DFT results

| Crystal | Case | Functional | Remark | Mixing enthalpy ΔH$_{mix}$ with respect to W$_2$SnS$_4$Se$_2$ and W$_2$SnTe$_4$Se$_2$ in the same 2D structure [meV/atom] |
|---|---|---|---|---|
| W$_2$SnTeS$_3$Se$_2$ | two-dimensional (2D) nanosheet | r2SCAN+rVV10 | doubtful: it includes the strain energy of another functional's geometry | -7.294 |